First-principles data

[r2SCAN+rVV10 shifted to the HSE06 gap] rhombohedral CsH₂PdRb in R3m: n⊥c (λ = 589 nm) = 2.18, real part of the refractive index for E ∥ c at 589 nm = 1.87
[r2SCAN+U+rVV10 shifted to the HSE06 gap] tetragonal Cl₁₀K₄Mn₃ in I4/mmm: n⊥c (λ = 589 nm) = 1.73, real part of the refractive index for E ∥ c at 589 nm = 1.72
[r2SCAN shifted to the HSE06 gap] orthorhombic CdF₈GeNa₂ in Cmmm: n (E ∥ a, λ = 589 nm) = 1.43, nb(589 nm) = 1.40, real part of the refractive index for E ∥ c at 589 nm = 1.42
[r2SCAN shifted to the HSE06 gap] YNbON2 in Pmc21: n (E ∥ a, λ = 589 nm) = 2.87, nb(589 nm) = 2.71, real part of the refractive index for E ∥ c at 589 nm = 2.69
[r2SCAN+rVV10 shifted to the HSE06 gap] monoclinic NaRbS₃Zr in C2/c: refractive index at 589 nm for light polarized almost perpendicular to the bc plane = 2.16, nb(589 nm) = 2.33, principal refractive index at 589 nm (axis inclined 9° to c) = 2.37
[r2SCAN shifted to the HSE06 gap+SOC] CsK2Bi2Br9 in P321: n⊥c (λ = 589 nm) = 2.37, real part of the refractive index for E ∥ c at 589 nm = 2.42
[r2SCAN+U shifted to the HSE06 gap] MnFeTi(PO4)3 in R3c: n⊥c (λ = 589 nm) = 1.85, real part of the refractive index for E ∥ c at 589 nm = 1.87
[r2SCAN+U+rVV10 shifted to the HSE06 gap] rhombohedral CrF₃·3H₂O in R3m: n⊥c (λ = 589 nm) = 1.51, real part of the refractive index for E ∥ c at 589 nm = 1.46
[r2SCAN+rVV10 shifted to the HSE06 gap] C12H8N2O4Se in C2/c: refractive index at 589 nm in a direction 35° from the a axis = 1.75, nb(589 nm) = 2.29, principal refractive index at 589 nm (axis inclined 45° to c) = 2.81
[r2SCAN+rVV10 shifted to the HSE06 gap] tetragonal Ba₄Bi₃KO in I4/mcm: n⊥c (λ = 589 nm) = 4.02, real part of the refractive index for E ∥ c at 589 nm = 3.29
[r2SCAN shifted to the HSE06 gap] orthorhombic Ba₂O₃Pd in Immm: n (E ∥ a, λ = 589 nm) = 2.13, nb(589 nm) = 2.37, real part of the refractive index for E ∥ c at 589 nm = 2.41
[r2SCAN+U shifted to the HSE06 gap] monoclinic NiO₆Si₂Sr in C2/c: principal refractive index at 589 nm (axis inclined 33° to c) = 1.72, nb(589 nm) = 1.74, refractive index at 589 nm in a direction 47° from the a axis = 1.75